Computed values

[PBEsol] (0001)-oriented A7 Sb surface, d_slab = 7.4 Å (remark: doubtful: the k-mesh, or the interpolation on it, may be too coarse): N(E) within ~0.2 eV of E_F = 0.104 states/eV per atom
[r2SCAN] Ti5CN4 in Immm, (010) surface, 8.5 Å film: N(E) within ~0.2 eV of E_F = 0.361 states/eV per atom
[PBEsol] ordered Zr0.5Ti0.5Si, thin film exposing the (100) face, thickness ≈ 7 Å, indices referred to the ordered cell, Ta substituted for the outermost Ti (remark: doubtful: the average over energy may be far from the value at the Fermi level itself, and can even change the other way): N(E) within ~0.2 eV of E_F = 0.628 states/eV per atom
[PBEsol] orthorhombic Pt5NiSi3 (platinum nickel silicide) in Amm2, (010) slab, d_slab = 5.6 Å: N(E) within ~0.2 eV of E_F = 0.480 states/eV per atom